DFT results

- Na2AgBiS4 (space group I-4): r²SCAN hole mass (harmonic mean over directions) 0.619 m_e
- potassium hexafluorophosphate (space group R-3), +5.4% shear deformation between [0001] and [11-20]: r²SCAN hole mass (harmonic mean over directions) 6.642 m_e, energy relative to the unstrained cell 1.005 meV/atom, shear stress 0.469 GPa
- SrCaTi2N4 (space group P4mm): GGA-PBEsol hole mass (harmonic mean over directions) 0.345 m_e, shear modulus (Hill average) 36.86 GPa, Young's modulus (Hill average) 101.5 GPa, elastic constant C11 182.1 GPa, elastic constant C12 175.9 GPa
- Cd₂Pb₃S₅ (space group C2/m): LDA hole mass (harmonic mean over directions) 0.241 m_e
- Sb₄SnTe₇ (space group P-3m1): vdW-DF2 (remark: doubtful: the gap is so narrow that the bands may be inverted) hole mass (harmonic mean over directions) 0.148 m_e
- pyrite-type platinum dinitride, biaxially strained by -1.5% in the (111) plane, cell otherwise fixed: r²SCAN hole mass (harmonic mean over directions) 0.281 m_e, energy relative to the unstrained cell 10.14 meV/atom, mean in-plane stress, positive in tension -12.05 GPa
- C14H9I (space group Pnma), at 3 GPa: LDA (remark: doubtful) hole mass (harmonic mean over directions) 2.065 m_e
- monoclinic gallium sesquisulfide, (001) in-plane biaxial strain of +3.6%: HSE (remark: doubtful: two programs disagree under PBEsol) hole mass (harmonic mean over directions) 1.056 m_e, energy relative to the unstrained cell 7.646 meV/atom
- AlGeLiO₆Si (space group P2), (010) in-plane biaxial strain of +1%: GGA-PBEsol hole mass (harmonic mean over directions) 2.489 m_e, energy relative to the unstrained cell 0.929 meV/atom, mean in-plane stress, positive in tension 1.082 GPa
- SeS (space group P1), +1% biaxial strain in the (001) plane: GLLB-SC (remark: doubtful) hole mass (harmonic mean over directions) 0.920 m_e
- Cd₃Mg₂Se₃Te₂ (space group R3m), biaxially strained by -4.5% in the (10-10) plane, cell otherwise fixed: GGA-PBEsol (remark: doubtful: the gap is so narrow that the bands may be inverted) hole mass (harmonic mean over directions) 0.232 m_e
- Cd₃S₂Te₃Zn₂ (space group Imm2): BEEF-vdW hole mass (harmonic mean over directions) 0.200 m_e
- NiPbH6 (space group R-3m): EV93 hole mass (harmonic mean over directions) 0.705 m_e
- Cd₂Mg₄S₅Se (space group P3m1): MS0 hole mass (harmonic mean over directions) 0.498 m_e
- Pb2Mg2SSe3 (space group P4mm), -1.5% biaxial strain in the (110) plane: r²SCAN hole mass (harmonic mean over directions) 0.328 m_e, energy relative to the unstrained cell 4.895 meV/atom, mean in-plane stress, positive in tension -2.167 GPa
- C₁₀H₁₀Cl₂N₂Pd (space group C2/m): r²SCAN+rVV10 (remark: doubtful) hole mass (harmonic mean over directions) 4.801 m_e